First-principles data

monoclinic TiPtNi2Si4 [Pm], under an applied pressure of 5 GPa by WC (remark: doubtful: the average over energy may be far from the value at the Fermi level itself, and can even change the other way) → density of states N(E) averaged over approximately EF ± 0.2 eV 0.550 states/eV per atom
hexagonal Ni2Ga [P6_3/mmc] by DFT (LDA) (remark: doubtful) → density of states N(E) averaged over approximately EF ± 0.2 eV 0.471 states/eV per atom
tetragonal MoFeGa [I4mm], uniaxial strain ε = +3.6% along [001] by DFT-PBE (remark: doubtful) → density of states N(E) averaged over approximately EF ± 0.2 eV 0.733 states/eV per atom, mean Fermi velocity ⟨vF⟩ 3.011 10⁵ m/s
hexagonal HfAl [P-6m2], uniaxial strain ε = -1% along [1-100] by vdW-DF-cx → density of states N(E) averaged over approximately EF ± 0.2 eV 1.072 states/eV per atom, mean Fermi velocity ⟨vF⟩ 3.764 10⁵ m/s, elastic strain energy 0.086 meV per atom, uniaxial stress (tension positive) -0.397 GPa
rhombohedral MgAl [R-3m], uniaxial strain ε = +1% along [1-100] by PBE+D3(BJ) → density of states N(E) averaged over approximately EF ± 0.2 eV 0.411 states/eV per atom, mean Fermi velocity ⟨vF⟩ 11.79 10⁵ m/s
C40 VSi2 [P6_422], uniaxial strain ε = -4.5% along [11-20] by DFT (r2SCAN) → density of states N(E) averaged over approximately EF ± 0.2 eV 0.555 states/eV per atom
tetragonal Pt4AgZnIn2 [P4/mmm] by DFT-PBEsol → density of states N(E) averaged over approximately EF ± 0.2 eV 0.227 states/eV per atom
tetragonal PtNi3Ge4 [P4/mmm], under an applied pressure of 15 GPa by DFT-PBE → density of states N(E) averaged over approximately EF ± 0.2 eV 0.438 states/eV per atom
TaW2S3Se3, 2D sheet by DFT-PBEsol → density of states N(E) averaged over approximately EF ± 0.2 eV 0.386 states/eV per atom
tetragonal Ca2CuFeO4 [P4/mmm], under biaxial strain of +2.4% in the (001) plane by PBE+rVV10L → density of states N(E) averaged over approximately EF ± 0.2 eV 0.312 states/eV per atom, DOS spin polarization near EF -51.42 %, maximum local spin moment 3.082 μ_B, elastic strain energy 15.54 meV per atom, average in-plane normal stress (+ tensile, − compressive) 8.920 GPa
trigonal TaMo2CrN4 [P3m1], under an applied pressure of 3 GPa by DFT (LDA) (remark: doubtful) → density of states N(E) averaged over approximately EF ± 0.2 eV 0.381 states/eV per atom
MoTe2, 2D sheet, in-plane uniaxial ε = -0.75%, ⊥ shortest lattice translation by DFT (LDA) (remark: doubtful) → density of states N(E) averaged over approximately EF ± 0.2 eV 0.180 states/eV per atom
rhombohedral Ti2Nb2VN5 [R3m], under biaxial strain of +0.5% in the (0001) plane by DFT-PBEsol → density of states N(E) averaged over approximately EF ± 0.2 eV 0.468 states/eV per atom
tetragonal ZrSiSe4 [P-4m2], under an applied pressure of 4 GPa by DFT-PBEsol → density of states N(E) averaged over approximately EF ± 0.2 eV 0.190 states/eV per atom
Cu by DFT-PBE → density of states N(E) averaged over approximately EF ± 0.2 eV 0.304 states/eV per atom, mean Fermi velocity ⟨vF⟩ 10.90 10⁵ m/s, Hill shear modulus 50.79 GPa, aggregate Young's modulus Y (VRH) 135.9 GPa, Voigt-Reuss-Hill Poisson ratio ν_VRH 0.338, longitudinal acoustic velocity (polycrystalline average) 4.849 km/s [expt.: shear modulus 46 GPa (99.90% pure), Young's modulus 129.8 GPa (298 K, OFHC grade), Poisson's ratio 0.355 (polycrystal, 99.9% purity), longitudinal speed of sound 4.6 km/s (plate (bulk) velocity)]
tetragonal LaPd2Ge2 [I4/mmm], uniaxial strain ε = +3% along [100] by DFT-PBE → density of states N(E) averaged over approximately EF ± 0.2 eV 0.547 states/eV per atom, elastic strain energy 5.532 meV per atom, uniaxial stress (tension positive) 3.132 GPa
trigonal GeSi3C3Sn [P3m1], uniaxial strain ε = -0.5% along [1-100] by revPBE+D3(BJ) → density of states N(E) averaged over approximately EF ± 0.2 eV 0.173 states/eV per atom
monoclinic Pt4SiGe3 [Pm] by LDA+SOC → density of states N(E) averaged over approximately EF ± 0.2 eV 0.264 states/eV per atom
hcp Fe [P6_3/mmc], +3.38% shear, axes [1-100] and [11-20] by RPBE → density of states N(E) averaged over approximately EF ± 0.2 eV 1.327 states/eV per atom, mean Fermi velocity ⟨vF⟩ 3.432 10⁵ m/s, elastic strain energy 6.437 meV per atom, stress in shear 5.767 GPa
tetragonal Ta2Si [I4/mcm] by DFT-PBE → density of states N(E) averaged over approximately EF ± 0.2 eV 0.565 states/eV per atom
hexagonal ScAuGe [P6_3mc], under biaxial strain of +3% in the (11-20) plane by PBEsol+SOC (remark: doubtful: the average over energy may be far from the value at the Fermi level itself, and can even change the other way) → density of states N(E) averaged over approximately EF ± 0.2 eV 0.379 states/eV per atom
tetragonal Co6ZnGeC2 [P4/mmm] by DFT-PBE → density of states N(E) averaged over approximately EF ± 0.2 eV 0.572 states/eV per atom
tetragonal Fe4Co3Pt [P4/mmm], constrained to the Fe4Co3Ni lattice by DFT-PBE → density of states N(E) averaged over approximately EF ± 0.2 eV 0.995 states/eV per atom, DOS spin polarization near EF -69.88 %, maximum local spin moment 2.725 μ_B
orthorhombic IrWO5 [Amm2], uniaxial strain ε = -2% along [010] by DFT-PBE → density of states N(E) averaged over approximately EF ± 0.2 eV 0.237 states/eV per atom